r2SCAN meta-GGA run on m-O2Zr, yttrium-gallium pair (Y_Zr–Ga_Zr), defect charge of -2 (remark: such values missed their lab check) finished: initial-state O 1s binding-energy shift from the perfect crystal (one atom 0.8 Å from the defect's centre) = -0.80 eV, initial-state O 1s binding-energy shift from the perfect crystal (one atom 2.2 Å from the defect's centre) = -0.45 eV, initial-state O 1s binding-energy shift from the perfect crystal (one atom 2.4 Å from the defect's centre) = -0.39 eV, initial-state O 1s binding-energy shift from the perfect crystal (one atom 2.5 Å from the defect's centre) = -0.49 eV, initial-state O 1s binding-energy shift from the perfect crystal (one atom 3.0 Å from the defect's centre) = -0.38 eV, initial-state O 1s binding-energy shift from the perfect crystal (one atom 3.1 Å from the defect's centre, the lower in value of 2 sorts there) = -0.66 eV
r2SCAN meta-GGA run on HfO4Zr (space group #7), gallium-carbon pair (Ga_Hf–C_O), ferroelectric orthorhombic phase with alternating (001) planes of Hf and Zr, q = +1, at the O site neighboring 2 Hf at 2.12–2.24 Å and 2 Zr at 2.15–2.26 Å (remark: such values missed their lab check) finished: initial-state O 1s binding-energy shift from the perfect crystal (one atom 2.0 Å from the defect's centre) = 1.32 eV, initial-state O 1s binding-energy shift from the perfect crystal (one atom 2.1 Å from the defect's centre) = 1.32 eV, initial-state O 1s binding-energy shift from the perfect crystal (one atom 2.3 Å from the defect's centre) = 0.23 eV, initial-state O 1s binding-energy shift from the perfect crystal (one atom 2.7 Å from the defect's centre, the lower in value of 2 sorts there) = 0.05 eV, initial-state O 1s binding-energy shift from the perfect crystal (one atom 2.7 Å from the defect's centre, the higher in value of 2 sorts there) = 0.21 eV, initial-state O 1s binding-energy shift from the perfect crystal (one atom 2.8 Å from the defect's centre) = 0.35 eV
r2SCAN meta-GGA run on m-HfO2, substitutional lutetium on the hafnium site, defect charge of -1 (remark: such values missed their lab check) finished: initial-state O 1s binding-energy shift from the perfect crystal (one atom 4.5 Å from the defect's centre) = -0.30 eV
r2SCAN meta-GGA run on rutile (O2Ti), substitutional technetium on the titanium site, defect charge of +3 (remark: such values missed their lab check) finished: initial-state O 1s binding-energy shift from the perfect crystal (mean over 4 atoms 1.8 Å from the defect's centre, the lower in value of 2 sorts there) = 1.08 eV, initial-state O 1s binding-energy shift from the perfect crystal (one atom 1.8 Å from the defect's centre, the higher in value of 2 sorts there) = 1.22 eV, initial-state O 1s binding-energy shift from the perfect crystal (one atom 2.1 Å from the defect's centre) = 0.11 eV, initial-state O 1s binding-energy shift from the perfect crystal (one atom 3.4 Å from the defect's centre, the lower in value of 2 sorts there) = -0.10 eV, initial-state O 1s binding-energy shift from the perfect crystal (mean over 2 atoms 3.4 Å from the defect's centre, the higher in value of 2 sorts there) = 0.00 eV, initial-state O 1s binding-energy shift from the perfect crystal (mean over 3 atoms 3.5 Å from the defect's centre) = -0.09 eV